First-principles data

The band of the bend of OH bonded to Hf (the higher in wavenumber of 2 such; one mode per cell) at the reacting site before the step O-HfCl(OH)2* + H2O → O-Hf(OH)3* + HCl (earlier: HfCl4 binds at O-H and loses Cl as HCl, then H2O replaces the grafted group's Cl with OH, releasing HCl (twice)) on hydroxylated α-cristobalite SiO₂(101) (single silanols, 4.9 OH/nm²) (cell area 1.6 nm²) was studied in r2SCAN+rVV10 (remark: not checked against measurements; less sure, as it couples to atoms that were held), where its IR band intensity per simulation cell (electric field along the surface normal) equals 4.7 km/mol.